First-principles data

The etch step (*O)(*Si)(*SiH)SiH + HCl(g) → (*O)(*SiH)SiHCl + *SiH (HCl breaking the Si-Si back bond; O inserted in one of its back bonds) on hydrogen-passivated Si(100)-2×1 surface with one hydrogen atom on each dimer atom (1.18 nm² surface cell) was studied in r2SCAN+rVV10 (remark: not checked against measurements), where its initial-state adsorption energy Ead (negative for binding) equals -0.17 eV and its product energy relative to the separated reactants equals -0.93 eV.
Within RPBE//r2SCAN+rVV10, the etch step (*O)2SiF2 + H2S(g) → (*O)SiF2(SH) + *OH (H2S breaking the Si-O back bond; once the site has reacted with 1 HF) on amorphous SiO₂ surface bearing 4.1 OH per square nanometer (Si center, neighbors before reaction F (1.57 Å), F (1.58 Å), O (1.60 Å) and O (1.61 Å), scission of the 1.61 Å bond, 1.45 nm² cell) (remark: not checked against measurements; one patch of a glass that a learned potential made; one site of one small amorphous model; the surface is metastable, as it has a lower form) is found to have an initial-state adsorption energy Ead (negative for binding) of -0.10 eV, a product energy relative to the separated reactants of 0.41 eV and a reaction energy E_rxn of product formation at the best site located, referenced to infinitely separated reactants of 0.30 eV.